We ran HSE06 at r2SCAN's lattice on the nitrogen-gallium pair (N_O–Ga_Ge) in tetragonal GeO2 (charge +4, C1 symmetry, local vibrational mode: the 2nd highest of 2 found about its light atoms, mainly a stretch of O-N) (remark: its lab check passed, but had no case like this) and found that its harm. freq. is 1302 1/cm. When the phosphorus-carbon pair (P_Si–C_Si) in β-SiC (3C polytype, charge +1, Cs symmetry, local vibrational mode: the highest of 6, mostly of atoms other than the defect's C and P, in a phonon gap) is calculated with RPBE at r2SCAN's lattice (remark: its lab check passed, but had no case like this), the harm. freq. is 716 1/cm.